With RPA@PBEsol//r²SCAN+rVV10, we obtain for SiCl$_{4}$ adsorbed on α-cristobalite SiO$_{2}$(101) with 4.9 NH$_{2}$ per nm² (molecular adsorption, coverage 0.61 nm⁻²) (remark: not checked against measurements; the surface is metastable, as it has a lower form) an adsorption energy (negative if bound) of -0.34 eV.

With optB88-vdW//rev-vdW-DF2, we obtain for MoO(OH)I$_{2}$/Mo(321) (remark: the same calculation in rev-vdW-DF2 missed its lab check; a bond is so stretched that an adsorbate may be little more than its pieces; some starts fell apart, so it may be short-lived) a formation energy (against Mo(s), HI(g), H2O(g) and H2(g)) of -7.84 eV.

With RPBE//PBE0-D3(BJ), we obtain for the gas-phase reaction Hf2I8 → 2 HfI4 (remark: not checked against measurements) a dissociation enthalpy at 298 K of -44.9 kJ/mol.

With harmonic transition-state theory on RPBE//rev-vdW-DF2, we obtain for *Mo(NH$_{2}$)Cl$_{3}$ → *MoCl$_{3}$ + *NH$_{2}$ on β-Mo$_{2}$N(001) (Mo/N-terminated) a log10 of the forward rate constant in s⁻¹ (200 °C) of 0.7, a log10 of the forward rate constant in s⁻¹ (300 °C) of 2.8, a log10 of the forward rate constant in s⁻¹ (400 °C) of 4.4 and a log10 of the backward rate constant in s⁻¹ (300 °C, per site at unit coverages) of 8.2.

Calculations on hydrogen loss from adsorbed SiH$_{4}$ (SiH$_{4}$* → SiH$_{3}$* + H*) on the Si-terminated C54-TiSi$_{2}$(111) slab carrying 3.7 preadsorbed N(CH$_{3}$)$_{2}$/nm² (in-plane cell area 1.36 nm²) with RPBE//rev-vdW-DF2 (remark: not checked against measurements; an adsorbed state may be short-lived; it may split as it lands) yield a reaction energy (each species adsorbed separately) of 0.26 eV.

Calculations on the etch step *PtF + *F → PtF2(g) (the Pt is an adatom, and takes F from the terrace) on Pt(111) with 0.9×10¹⁴ cm⁻² F adsorbed on the terrace (surface area of 1.07 nm² per cell) with RPBE//r²SCAN+rVV10 (remark: not checked against measurements; its electronic state is in doubt) yield a reaction energy (to the adsorbed product in its lowest form found) of 0.23 eV.

Calculations on the reactant complex of the gas-phase oxidative addition IrCl3 + HCl → IrHCl4 (triplet) with PBE0-D3(BJ)//ωB97X-D3(BJ) (remark: not checked against measurements; strong spin-orbit coupling is left out) yield an enthalpy at 298 K relative to the separated reactants of -58.9 kJ/mol.

Calculations on V2GeC [P63/mmc] (r2SCAN structure) with r²SCAN with spin–orbit coupling + Boltzmann transport with a constant mean free path (remark: not checked against measurements) yield a transverse orbital magnetoresistance Δρ/ρ (averaged over three axes, with field times mean free path at 100 T nm) of 1.5 %, a transverse orbital magnetoresistance Δρ/ρ (averaged over three axes, with field times mean free path at 1000 T nm) of 42 %, a longitudinal orbital magnetoresistance Δρ/ρ (averaged over three axes, with field times mean free path at 100 T nm) of 0.20 % and a longitudinal orbital magnetoresistance Δρ/ρ (averaged over three axes, with field times mean free path at 1000 T nm) of 5.2 %.